First-principles data

- CuSnAs₂ (Pmn2₁, no. 31): r²SCAN occupied As 4s band centre relative to EF -10.93 eV, number of 4p electrons per arsenic atom in filled states 3.7, occupied As 4p band centre relative to EF -3.03 eV
- Au₂Ge₃ (P6₃/mmc, no. 194): r²SCAN average QTAIM atomic volume of Au 22.5 Å3, average QTAIM atomic volume of Ge 18.4 Å3
- Ba3Zr2Se7 (I4/mmm): r2SCAN+rVV10 electric field gradient (EFG) Vzz at zirconium nuclei -1.29 ×10²¹ V/m², EFG asymmetry parameter η at the Zr site 0.00, magnitude of the Zr quadrupole coupling constant 5.48 MHz, highest-frequency Zr NQR line 1.64 MHz
- Ba₄Pt₂Au₅ (P2/m, no. 10): r²SCAN volume per atom 28.8 Å³/atom
- C14H10Cl2N2 (P21/c): r2SCAN+rVV10 volume per atom 10.6 Å³/atom
- C₄H₁₀Cl₄NbS₂ (P2₁, no. 4): r2SCAN+rVV10 number of 4d electrons per niobium atom in filled states 3.6, number of 2p electrons per carbon atom in filled states 3.3, number of 1s electrons per hydrogen atom in filled states 0.6, occupied H 1s band centre relative to the VBM -6.45 eV, number of 3p electrons per sulfur atom in filled states 4.0, number of 3p electrons per chlorine atom in filled states 5.4
- Ca3Y3ScSe8 (R-3m): r2SCAN+rVV10 imaginary dielectric function ε2 (interband only) at 0.5 eV 6.5, imaginary dielectric function ε2 (interband only) at 0.75 eV 1.3, imaginary dielectric function ε2 (interband only) at 1 eV 0.90, imaginary dielectric function ε2 (interband only) at 1.25 eV 0.32, imaginary dielectric function ε2 (interband only) at 1.5 eV 0.29, imaginary dielectric function ε2 (interband only) at 2 eV 0.55
- ZrPt5Si (P4/mmm): r²SCAN (remark: metallic, and in good metals electrons carry most of the heat) Pugh's ductility index (B/G) 2.68, speed of longitudinal sound waves 4.65 km/s, transverse sound velocity 2.32 km/s, average sound velocity 2.61 km/s, θ_Debye 309 K, amorphous limit of the lattice thermal conductivity 0.82 W/(m K)
- BaPdAuBi₂ (P2₁/m, no. 11): r2SCAN+rVV10 hyperbolic window width 0.00 eV, mean ε2 over 800–2500 nm (interband only, no Drude term) 33
- Ba₂PdPt₃Ga₄ (P-4m2, no. 115): r²SCAN g(EF) 0.52 per eV per atom
- C₂₆H₂₂N₄O₂ (P-1, no. 2): HSE06 calculated E_gap 2.84 eV
- CsZr₂(AsO₄)₃ (R-3c, no. 167): r2SCAN shifted to the HSE06 gap optical absorption edge at 1 μm⁻¹ (direct transitions only) 6.67 eV, calculated blueshift of the absorption onset from the bandgap 0.06 eV, optical absorption edge at 10 μm⁻¹ (direct transitions only) 6.75 eV, α at 589 nm (direct transitions only) 0.00 per μm, ideal solar conversion efficiency of a 0.5 micron thick PV cell without phonon-assisted absorption 0.0 %